Calculated properties

Within DFT (r2SCAN), tetragonal Ni9Ge2Si (P4/mmm, #123) is found to have an interband ε2 (3 eV) of 9.3 and an interband ε2 (5 eV) of 8.1.
ZrTi2Fe9 (R-3m) was studied in DFT (r2SCAN), where its volume equals 13 Å³ per atom.